{"formula": "0.781 at.% Se-substituted Ge (Fd-3m, impurity density 3.4×10²⁰ cm⁻³)", "case": "neutral dopants arranged periodically, fixed undoped r2SCAN cell, without spin-orbit interaction, Ec evaluated at L", "xc": "LAK on r2SCAN geometries", "remark": "not checked against measurements; its carriers are neither clearly free nor bound", "atom-projected weight of Se at the conduction band edge EC [%]": 1.0, "spin splitting at the bottom of the conduction band (E_minority − E_majority) [eV]": -0.078}